DFT results

At the DFT-r2SCAN level, an O atom (bonded to 1 Ga and 3 Zn; to 1 Ga and 2 Zn without the defect; 2.87 Å from the defect) at an O vacancy holding one H (charge +1; as H on metal; the missing O was bonded to 1 In, 2 Ga and 1 Zn; nearest metals Ga at 2.0 Å, Ga at 2.0 Å, Zn at 2.1 Å, In at 2.4 Å and Zn at 3.7 Å) in InGaZnO<sub>4</sub> (amorphous, low density, 5.24 g/cm³) (remark: such values missed their lab check; a learned potential made the glass; the structure isn't a minimum in HSE06) shows a ¹⁷O quadrupole coupling constant (C_Q) of -2.49 MHz and a η (EFG) of 0.35.